[transition-state theory on optB88-vdW//r2SCAN+rVV10] bare W(110) surface, MoF6 adsorbed on a full inhibitor layer of bis(dimethylamino)dimethylsilane (bound by SiMe2(NMe2)2 → SiC4H12N* + C2H6N*; 1.3 per nm²), 1.48 nm² cell, gas at 10 Pa (remark: not checked against measurements; with estimated vibrations): base-10 logarithm of the equilibrium fractional coverage of the intact adsorbate at 400 °C, without reactions = 0.0
[transition-state theory on optB88-vdW//r2SCAN+rVV10] amorphous SiO2 dried to 1.4 free OH per nm², with strained Si atoms exposed, HfCl4 adsorbed on a full inhibitor layer of aniline (bound by aniline → C6H6N* + H*; 1.4 per nm²), less one molecule per cell,, 1.45 nm² cell, gas at 10 Pa (remark: not checked against measurements; one patch of a glass that a learned potential made; the slab has a lower form; with estimated vibrations): base-10 logarithm of the equilibrium fractional coverage of the intact adsorbate at 250 °C, without reactions = -1.0
[transition-state theory on rev-vdW-DF2//r2SCAN+rVV10] amorphous Si3N4 with 4.3 NH2 and 4.3 NH per nm², HfCl4 adsorbed on a full inhibitor layer of 2,2,6,6-tetramethyl-3,5-heptanedione (enol) (bound by Hthd + NH2* → C11H19O2* + NH3; 1.7 per nm²), less one molecule per cell,, 1.16 nm² cell, gas at 10 Pa (remark: not checked against measurements; one patch of a glass that a learned potential made; the reference layer relaxed to a lower form; the slab has a lower form; with estimated vibrations): base-10 logarithm of the equilibrium fractional coverage of the intact adsorbate at 250 °C, without reactions = 0.0
[transition-state theory on ωB97M-V//r2SCAN+rVV10] amorphous Al2O3 surface bearing 7.2 OH groups per nm², acetic acid adsorbed, 1.11 nm² cell, gas at 10 Pa (remark: not checked against measurements; includes a surface proton's move; one patch of a glass that a learned potential made; the slab has a lower form): base-10 logarithm of the equilibrium fractional coverage of the intact adsorbate at 250 °C, without reactions = -0.9
[transition-state theory on r2SCAN+rVV10] bare Ru(0001), HfI4 adsorbed on a full inhibitor layer of butylphosphonic acid (bound by BuPO3H2 → PC4H10O3* + ½ H2; 5.7 per nm²), less one molecule per cell,, 1.57 nm² cell, gas at 10 Pa (remark: not checked against measurements; the reference layer relaxed to a lower form; with estimated vibrations): base-10 logarithm of the equilibrium fractional coverage of the intact adsorbate at 250 °C, without reactions = -10.1
[transition-state theory on r2SCAN+rVV10] bare TiN(100), WCl5 adsorbed on a full inhibitor layer of bis(dimethylamino)dimethylsilane (bound by SiMe2(NMe2)2 → SiC4H12N* + C2H6N*; 1.1 per nm²), less one molecule per cell,, 1.78 nm² cell, gas at 10 Pa (remark: not checked against measurements; its electronic state is in doubt; with estimated vibrations): base-10 logarithm of the equilibrium fractional coverage of the intact adsorbate at 400 °C, without reactions = 0.0